Calculated properties

compound & system & method & remark & result \\
\hline
amorphous InGaZnO$_{4}$ with a surface OH density of 6.9 nm⁻² & surface Ga atom (bonded to 4 O, and to F of the adsorbate; 1.1 Å below the adsorbate-free surface's top heavy atom) beside the adsorbed product of the step O-H* + WF6 → O-WF5* + HF, θ = 0.86 nm⁻² & PBEsol ΔSCF on r2SCAN+rVV10 geometries & its lab check passed, but had no case like this; one small patch, and a learned potential made the glass; the surface is metastable, as it has a lower form; the product may have lower forms & core-level Ga 2p3/2 binding-energy shift (relative to the substrate's own line) 0.72 eV \\
clean GaN(10-10) slab & surface Ga atom (bonded to 3 N, and to N of the adsorbate; 0.1 Å above the adsorbate-free surface's top heavy atom) beside the adsorbed product of the step SiMe3(NMe2) → SiMe3* + NMe2*, θ = 1.01 nm⁻² & PBEsol ΔSCF on r2SCAN+rVV10 geometries & its lab check passed, but had no case like this; the product may have lower forms & core-level Ga 2p3/2 binding-energy shift (relative to the substrate's own line) 0.14 eV \\
α-cristobalite SiO2(101) with 4.9 single silanols per nm² & Ga atom (in C4H10Ga; bonded to 2 C, and to 2 O of the surface) of the adsorbed product of the step O-H* + GaEt3 → O-GaEt2* + C2H6, coverage 0.61 per nm² & PBEsol ΔSCF on r2SCAN+rVV10 geometries & not checked against measurements; the product may have lower forms & core-level Ga 2p3/2 binding-energy shift (relative to Ga bonded to 3 C in gaseous GaEt3) -0.09 eV \\